HSE06 predicts that monoclinic ZnLi2GeO4 (space group Pc) has a magnetic moment of 0.00 Bohr magnetons per atom.
a learned potential, Reuss's bound at 300 K, on a structure that the potential relaxed and DFT didn't predicts that YZr26P27 (space group Fm-3m) has a Reuss-averaged bulk modulus BR at room temperature (ML potential) of 142.3 GPa.
HSEsol gives tetragonal Be16TiSi15As32 (space group I-4) a heat of formation of -0.30 eV/atom.
r2SCANh predicts that LuAl3C3 (space group P63/mmc) has a magnetic moment of 0.00 Bohr magnetons per atom.
r²SCAN predicts that cubic Al4GeS4 (space group F-43m) has a magnetic moment of 0.00 Bohr magnetons per atom.
r2SCAN+rVV10 predicts that Hg4MnIn2Te8 (space group I-4m2) has a largest atom-resolved magnetic moment of 4.35 μ_B, a spontaneous magnetization of 0.00 T and an E(lowest non-FM order) − E(FM) of -14 meV per magnetic atom.
r2SCAN+rVV10 predicts that rhombohedral Bi4Te3S3 (space group R3m) has a G of 20 GPa and an E of 49 GPa.
r²SCAN predicts that tetragonal InZn2Zr2 (space group P4/mbm) has a surface energy weighted by Wulff facet area fractions of 1.58 J/m2, a relative area of the most exposed facet family in the Wulff construction of 31 %, a flatness of the equilibrium crystal shape of 1, a particle elongation (Gibbs–Wulff construction) of 1.06, a sphericity of the Wulff shape of 0.96 and a 5 nm particle formation energy of -0.132 eV/atom.